Simulation summary

ordered Ge0.5Si0.5O2(010) slab (Cmmm, no. 65), 9.2 Å thick film by HSE06@PBE → computed smallest direct gap 3.788 eV
Al2Se2ClBr (Pmm2, no. 25), Te atom occupying a Br lattice site, -1.2% biaxial strain in the (001) plane (indexed on the ordered cell), 1 in 4 by r2SCAN+D3(BJ) (remark: doubtful: it includes the strain energy of another functional's geometry) → substitution energy 2.58 eV